Task: estimate the DFT (PBEsol) result for orthorhombic BaPbTi₂O₆ in Amm2, no. 38 (uniaxial strain ε = -1.6% along [001]).
Answer: lattice constant a 7.893 Å, length of lattice vector b 5.633 Å, c lattice constant 5.601 Å, density ρ 7.152 g cm⁻³, nearest-neighbor distance averaged over all atoms 2.039 Å and minimum first-shell distance around Ba 2.744 Å

Q: What does DFT (PBE) give for Sr2HfRuO6 in I4/m?
A: The lattice constant a is 5.685 Å, the c lattice constant is 8.131 Å, the density ρ is 6.960 g cm⁻³, the nearest-neighbor distance averaged over all atoms is 2.138 Å, the minimum first-shell distance around Sr is 2.654 Å and the maximum first-shell bond length around strontium is 3.081 Å.